Simulation summary

crystal, case, functional, remark, vacuum-level shift upon adsorption (vs. the adsorbate-free surface) [eV]
amorphous HfO₂ with 6.7 OH groups/nm², "adsorbed product of the step O-H* + ZrCp(NMe2)3 → O-Zr(C5H5)(NMe2)2* + HNMe2, areal coverage of 0.84 per square nanometer", r2SCAN on r2SCAN+rVV10 geometries, "one small patch, and a learned potential made the glass; the product may have lower forms", 0.04